Simulation summary

Q: What does HSE06 give for Mg on Hf's site near the interface of monoclinic HfO2(001) on amorphous SiO2 (interface 2, 1.2 Å deep in monoclinic HfO2, 7 bonds to O) (remark: one site in one model; shallow levels aren't counted; a charge that is stable in HSE06 wasn't tried in r2SCAN)?
A: The lowest-energy charge state with the Fermi level at the valence-band maximum of monoclinic HfO2 is 2 e and the defect charge state favoured when the Fermi level sits at the conduction-band minimum of m-HfO2 is -2 e.